Simulation summary

| Crystal | Space group | System | Functional | Remark | Highest Γ-point phonon frequency [cm-1] |
|---|---|---|---|---|---|
| RuCa4 | Pm-3m, No. 221 | - | DFT-r2SCAN | without LO-TO splitting | 201 |
| BaMgAsBr | P4/nmm | - | DFT (LDA) | without LO-TO splitting | 274 |
| La4SiSeS2 | P2/m, No. 10 | - | DFT-PBEsol | without LO-TO splitting | 276 |
| AuRbH2I4 | I222, No. 23 | - | HISS | without LO-TO splitting | 678 |
| SnCuLa3Se7 | P6_3, No. 173 | -1.5% uniaxial strain along [11-20] | PET-MAD-S 1.6+D3(BJ) (machine-learned potential) | without LO-TO splitting | 254 |
| CsBr2 | C2/m | - | DFT-r2SCAN | without LO-TO splitting | 217 |
| CdAg2GeSe3Te | Cm, No. 8 | +0.8% biaxial strain in the (010) plane | PET-OMat-S (machine-learned potential) | without LO-TO splitting | 239 |
| Al3Rh5 | Cmmm, No. 65 | - | PET-OMat-S (machine-learned potential) | without LO-TO splitting | 358 |
| Cd5OTe4 | I-4m2, No. 119 | - | DFT-r2SCAN | without LO-TO splitting | 282 |
| Ga4AgRu2 | I4/mmm, No. 139 | - | DFT-PBEsol | without LO-TO splitting | 256 |
| MoCaS4 | I4_1/a, No. 88 | - | PET-OMAD-S (machine-learned potential) | without LO-TO splitting | 481 |
| Al4AsBi3 | R3m | - | DFT-r2SCAN | without LO-TO splitting | 347 |